Simulation summary

Calculations on SrAu2Ga5 (P4mm) with r²SCAN+rVV10 yield a maximum directional plasma frequency ωp,max of 6.32 eV and a range of the plasma energy ħω_p over all directions (highest minus lowest) of 2.51 eV. With r²SCAN+rVV10, we obtain for LiBi3O4Cl2 (Amm2) a V/N of 17.7 Å3/atom.